Calculated properties

Task: estimate the DFT-r2SCAN result for Ir2ZnAl in Fm-3m.
Answer: Ir–Al nearest-neighbor distance 2.59 Å and Ir–Zn nearest-neighbor distance 2.59 Å

Q: What does r²SCAN+U give for RbVF₄ in C2/c?
A: The hull distance is 6 meV per atom and the crystallographic density D_x is 3.85 g/cm3.

Q: What does DFT-r2SCAN give for Ca₁₀Sb₄O₃ in I4/mmm?
A: The 5s orbital population per Sb atom (occupied states) is 1.8, the band center ε_5s − E_F of occupied Sb states is -10.45 eV, the 5p orbital population per Sb atom (occupied states) is 4.9, the band center ε_5p − E_F of occupied Sb states is -3.59 eV, the 2p orbital population per O atom (occupied states) is 5.4 and the band center ε_2p − E_F of occupied O states is -6.03 eV.

Q: What does DFT-r2SCAN give for Ba₆PtO₅ in C2/m?
A: The elastic stiffness constant C46 is 5.7 GPa.